Computed values

Mg2Ir5AlSi2 (P4/mbm, #127) | r2SCAN | ε′(633 nm) -0.58 | imaginary part of the dielectric constant at a wavelength of 633 nm 13
La2Pt4Zn3In (P-4m2, #115) | r2SCAN | ε′(633 nm) -6.0 | imaginary part of the dielectric constant at a wavelength of 633 nm 13
Y3Ni7Al2 (R-3m, #166) | r2SCAN | ε′(633 nm) -9.8 | imaginary part of the dielectric constant at a wavelength of 633 nm 18
Nb6SbTe (Pm-3, #200) | r2SCAN | ε′(633 nm) 7.6 | imaginary part of the dielectric constant at a wavelength of 633 nm 36
ScFeIr (Imma, #74) | r2SCAN | ε′(633 nm) -0.13 | imaginary part of the dielectric constant at a wavelength of 633 nm 25
Sc2Pd2Ga (Immm, #71) | r2SCAN | ε′(633 nm) -3.5 | imaginary part of the dielectric constant at a wavelength of 633 nm 14
ScMgNb (P4/nmm, #129) | r2SCAN | ε′(633 nm) -9.3 | imaginary part of the dielectric constant at a wavelength of 633 nm 25
Lu7Te (Cmcm, #63) | r2SCAN | ε′(633 nm) 0.37 | imaginary part of the dielectric constant at a wavelength of 633 nm 18
Y3Pt4Ge4 (Immm) | r2SCAN | ε′(633 nm) 13 | imaginary part of the dielectric constant at a wavelength of 633 nm 20
Pd3AgSb8 (R-3) | r2SCAN | ε′(633 nm) -1.7 | imaginary part of the dielectric constant at a wavelength of 633 nm 32
YMg2Cu9 (P63/mmc) | r2SCAN | ε′(633 nm) -13 | imaginary part of the dielectric constant at a wavelength of 633 nm 8.4
Mg8Ni2Pd (C2/m, #12) | r2SCAN | ε′(633 nm) -8.6 | imaginary part of the dielectric constant at a wavelength of 633 nm 22
Sc3ZrBi4 (Cmmm, #65) | r2SCAN+rVV10 | ε′(633 nm) 10 | imaginary part of the dielectric constant at a wavelength of 633 nm 18
Mo2FeNi (P4/mmm, #123) | r2SCAN | ε′(633 nm) -3.0 | imaginary part of the dielectric constant at a wavelength of 633 nm 30
YMgGaGe2 (P3m1, #156) | r2SCAN | ε′(633 nm) 8.7 | imaginary part of the dielectric constant at a wavelength of 633 nm 20
ditantalum boride (I4/mcm, #140) | r2SCAN | ε′(633 nm) 6.8 | imaginary part of the dielectric constant at a wavelength of 633 nm 20